{"compound": "Cs₂AgAt₅", "space_group": "#69", "method": "r2SCAN+rVV10", "average volume per atom [Å^3/atom]": 48.9}